Computed values

Hf6Zr2C3N5 in Cm, neutral antisite Zr on the Hf sublattice (ZrHf) (site 1 of 6), 48-atom cell, chemical potentials of the pure elements by SOGGA (remark: doubtful: it includes the strain energy of another functional's geometry) => formation enthalpy -0.05 eV
Ti2Au in I4/mmm, (001) surface, 22.3 Å film by PBEsol => calculated band-gap energy 0.00 eV
TlInAl2Po4 in I422 by rMS-RPBEl => atomic volume 33.1 Å3/atom
nickel tin antimonide (NiSnSb2) in P3m1, (11-20)-oriented surface, slab thickness = 8.2 Å by mBEEF => work function 4.44 eV
VNi3 intermetallic, (10-10) thin film, ~8 Å thick by BEEF-vdW => calculated band-gap energy 0.00 eV
Nb8Zr in C2/m by r2SCAN => lattice parameter a 10.54 Å, cell length b 10.02 Å, c lattice constant 3.318 Å, ρ 8.317 g/cm³, average nearest-neighbour interatomic distance 2.798 Å, average distance d_avg from Zr to the 8 nearest atoms 2.974 Å
Ru2AuAl3 intermetallic, (110) thin film, thickness t ≈ 11 Å (ordered-cell indices), Mg substitution at the outermost Al sites by PBEsol => average nearest-neighbour interatomic distance 2.571 Å, height difference Δz between the highest and lowest atoms 9.676 Å, distance from a substituted site to the nearest host atom in the film 2.607 Å
barium zinc oxide in P3_121 by PBEsol+U => calculated band-gap energy 2.55 eV
trisodium antimonate in P4_122 by SevenNet-0 (machine-learned potential) => Hill shear modulus 40.83 GPa, modulus of elasticity (Hill average) 101.5 GPa, second-order elastic constant C11 132.1 GPa, second-order elastic constant C12 20.23 GPa, second-order elastic constant C13 43.12 GPa, second-order elastic constant C33 115.4 GPa
bismuth selenide (Bi3Se4) in R-3m by r2SCAN+D3(BJ) => lattice parameter a 4.316 Å, c lattice constant 37.94 Å [lab value: a = 4.23, c = 40.5 Å (rhombohedral, related to tetradymite, hexagonal axes, electron diffraction)]
cobalt silicide (Co3Si) in I4/mcm, Ga replacing Si (GaSi), 1/8 substitution by PBEsol => lattice parameter a 4.793 Å, c lattice constant 7.251 Å, average distance from the impurity site to the 8 nearest atoms 2.392 Å, ΔV_atom/V_atom 1.303 %
ordered Sr0.5Ca0.5ZrO3 in Pmn2_1 by PBEsol => calculated band-gap energy 3.93 eV
Sc3GeS2 in Immm, (001)-oriented surface, slab thickness = 22.3 Å by TASK => work function 1.81 eV
La4Si3 in I-43d, Ca substituting for La, 3.12% Ca by MS0 => electronic DOS in a window of about ±0.4 eV centered on the Fermi energy 0.491 states/eV per atom
tin bismuth telluride (Sn4BiTe5) in I4/m, I replacing Te (ITe) (next to 1 Bi and 5 Sn), 1/15 substitution by BEEF-vdW (remark: doubtful: it includes the strain energy of another functional's geometry) => substitution energy E_sub 0.14 eV
nickel gold antimonide (Ni3AuSb8) in R-3, (0001)-oriented surface, slab thickness = 3.6 Å by r2SCAN (remark: doubtful) => electronic DOS in a window of about ±0.2 eV centered on the Fermi energy 0.478 states/eV per atom
Cu2CdSnS2Se2 in Fmm2, Bi replacing Se (BiSe), 1/8 substitution by MS0 => calculated highest occupied to lowest unoccupied eigenvalue gap 0.000 eV
Ti3Nb3Al10 intermetallic in Cmmm, Hf replacing Nb (HfNb) (next to 12 Al), 1/6 substitution by HSE06 => substitution energy E_sub 0.00 eV
In5As2Sb3 in Cm, neutral In-on-Sb antisite (site 1 of 2), 30-atom cell by BEEF-vdW => calculated highest occupied to lowest unoccupied eigenvalue gap 0.000 eV
SrPtH4 in Immm, (001) surface, 3.5 Å film by vdW-DF3-opt1 => CBM depth below vacuum 4.28 eV
CuSbSe in Pnma by PBEsol (remark: without LO-TO splitting) => ω_max(Γ) 216 cm^-1
Y4Ir2Pd intermetallic in R-3m, Zr replacing Y (ZrY) (7-fold site), 1/16 substitution by r2SCAN => electronic DOS in a window of about ±0.4 eV centered on the Fermi energy 0.506 states/eV per atom
Ag2In2Te3S in C2 by PBEsol => enthalpy of mixing ΔH_mix from the I-42d end members AgInTe2 and AgInS2 14.16 meV/atom
ordered Sn0.25Ge0.75S0.5Te0.5 in Pm, N replacing S (NS) (5-fold site), 1/8 substitution by HSE06 => substitution energy E_sub 1.89 eV